Simulation summary

VRe (space group No. 11) by PET-OMat-S (machine-learned potential) => energy per atom referenced to the Imma structure 49.99 meV/atom
AuAgSn4 (space group No. 123) by r2SCAN-L (remark: doubtful: it includes the strain energy of another functional's geometry) => energy per atom referenced to the Imma structure 6.09 meV/atom